Task: estimate the r2SCAN+rVV10 result for the etch step NF3(g) → F (on 1 In) + NF2 (on 1 As) (NF3 breaking its N-F bond) on bare In0.5Ga0.5As(110) (1.46 nm² cell) (remark: the alloy is an ordered stand-in; charges from the smooth valence density).
Answer: Bader charge of the reacting In atom at the transition state 0.85 e, Bader charge of the reacting N atom at the transition state 0.83 e and Bader charge of the reacting F atom at the transition state -0.43 e